At the EAM (force field) level, L12 TiPd$_{3}$ (-3.6% uniaxial strain along [111]) shows a strain-induced change in total energy of 10.02 meV/atom and a uniaxial stress σ (positive in tension) of -5.785 GPa.

According to r²SCAN, RbFeGaF6 (P312) (+2.4% shear strain between [0001] and [1-100]) (remark: doubtful: the cells may differ in a second way, such as a distortion that only some of them made, so their differences needn't come from the stated change) has a strain-induced change in total energy of -0.283 meV/atom.

At the HISS level, Ti$_{4}$AlN$_{3}$ (P6$_{3}$/mmc, #194) (+3.6% shear strain between [1-100] and [11-20]) shows a strain-induced change in total energy of 7.877 meV/atom and a τ of 6.314 GPa.

At the GGA-PBEsol level, Ga$_{3}$AlAs$_{3}$Sb (R3m, #160) (+2.4% biaxial strain in the (0001) plane, other dimensions held) shows a strain-induced change in total energy of 12.63 meV/atom and a mean in-plane normal stress in the tension-positive convention of 3.395 GPa.

At the r2SCAN+D3(BJ)-ATM level, ZrTaRu2 (P4/mmm) (+2.4% uniaxial strain along [100]) (remark: doubtful) shows a strain-induced change in total energy of 6.348 meV/atom.

According to EAM (force field), FeNi$_{9}$Cu$_{2}$ (P4/mmm, #123) (+2.4% uniaxial strain along [001], other dimensions held) has a strain-induced change in total energy of 4.197 meV/atom and a uniaxial stress σ (positive in tension) of 4.894 GPa.

At the MACE-MPA-0 (machine-learned potential) level, hexagonal perovskite barium nickel trioxide (biaxial ε∥ = +2%, (0001) plane) shows a strain-induced change in total energy of 7.644 meV/atom and a mean in-plane normal stress in the tension-positive convention of 4.397 GPa.

According to PET-OMat-S+D3(BJ) (machine-learned potential), Sn$_{6}$Ge$_{5}$Si$_{5}$ (P3m1, #156) (+2% biaxial strain in the (0001) plane, other dimensions held) has a strain-induced change in total energy of 7.488 meV/atom and a mean in-plane normal stress in the tension-positive convention of 2.182 GPa.